ordered Mg0.5Zn0.5Se in P-4m2, Re-for-Mg substitution, alloy with ordered site occupancies
functional: r2SCAN+rVV10 with HSE06 band edges
remark: spin-orbit coupling matters here, and is left out; less sure for a partly filled d or f shell; a charge may not be stable; an unsure finite-size correction; the host's gap may be too narrow
transition level above valence band (+3/+2): 0.28 eV
transition level below conduction band (+3/+2): 2.66 eV

wurtzite CdSe in P63mc, interstitial K
functional: DD-RSH-CAM + a hydrogenic model with r2SCAN's band mass
remark: a lower state may be missing; spin-orbit coupling matters here, and is left out; this method missed its lab check
transition level above valence band (+1/0): 2.09 eV
transition level below conduction band (+1/0): 0.02 eV

wurtzite GaN in P63mc, Li on Ga's site next to Si on Ga's site, in its lowest form at each charge
functional: DFT (r2SCAN)
remark: its two charges lie on unlike sites or axes; not checked against measurements
transition level above valence band (+1/0): 0.02 eV
pressure coefficient of the transition level's height above the valence band (+1/0): 1 meV/GPa
pressure coefficient of the transition level's depth below the conduction band (+1/0): 34 meV/GPa

wurtzite AlN, Co-for-Al substitution, total magnetic moment 3 μB for q = -1 and 2 μB for q = -2
functional: DD-r2SCAN
transition level above valence band (-1/-2): 6.20 eV
transition level below conduction band (-1/-2): 0.45 eV

HfO2 in Pca2_1, W-for-Hf substitution, total magnetic moment 0 μB for q = -4 and 1 μB for q = -5
functional: HISS
remark: one charge is never the lowest (negative U); an unsure charge correction; the host itself traps this carrier about as well; this method missed its lab check
transition level above valence band (-4/-5): 6.55 eV
transition level below conduction band (-4/-5): 0.42 eV

zinc-blende Si0.5Ge0.5, Zn-for-Si substitution, chemically ordered alloy, total spin moment of 2 μ_B in the 0 charge state and 1 μ_B in the -1 charge state
functional: DFT (r2SCAN)
remark: the spin is unsure; depends on the cell's size; this method missed its lab check
transition level above valence band (0/-1): 0.11 eV
transition level below conduction band (0/-1): 0.66 eV

4H-SiC in P63mc, Cl on C's site next to a vacancy of Si, on the hexagonal site of C and the quasi-cubic site of Si, net spin 1 μB at charge 0 and 0 μB at charge -1
functional: DD-r2SCAN
transition level above valence band (0/-1): 2.10 eV
transition level below conduction band (0/-1): 1.40 eV

ordered Mg0.75Cd0.25Te in P-43m, Zr-for-Mg substitution, alloy with ordered site occupancies
functional: r2SCAN+rVV10 with HSE06 band edges
remark: spin-orbit coupling matters here, and is left out; less sure for a partly filled d or f shell; the host's gap may be too narrow
transition level above valence band (+2/+1): 1.18 eV
transition level below conduction band (+2/+1): 1.58 eV
transition level above valence band (+1/0): 1.96 eV
transition level below conduction band (+1/0): 0.80 eV

ordered ZnSe0.25S0.75 in P-43m, Fe-for-Zn substitution, alloy with ordered site occupancies
functional: DD-RSH-CAM
remark: less sure for a partly filled d or f shell; this method missed its lab check
transition level above valence band (+1/0): 1.01 eV
transition level below conduction band (+1/0): 2.70 eV

2H-WSe2 (monolayer, free-standing), defect: OH2_Se
functional: r2SCAN+rVV10
remark: the same atoms are lower as another defect; such values missed their lab check
transition level above valence band (+1/0): 0.27 eV
transition level below conduction band (+1/0): 1.43 eV
transition level relative to the vacuum level (+1/0): -5.07 eV

an extra Sb atom in amorphous AlN, mean over cells' lowest sites
functional: r2SCAN+rVV10 on r2SCAN geometries
remark: not checked against measurements; a learned potential made the glass
transition level above valence band (+3/+2): 0.06 eV
transition level above valence band (+2/+1): 0.37 eV

monoclinic ZrO2 in P21/c, Al on Zr's site next to Ge on Zr's site, in its lowest form at each charge
functional: hybrid DFT (HSE06)
remark: its two charges lie on unlike sites or axes; not checked against measurements
transition level above valence band (-1/-3): 3.92 eV
pressure coefficient of the transition level's height above the valence band (-1/-3): 36 meV/GPa
pressure coefficient of the transition level's depth below the conduction band (-1/-3): -39 meV/GPa